Calculated properties

* Sc6O5F8 (Cm, monoclinic): r2SCAN+rVV10 bulk elastic modulus 49 GPa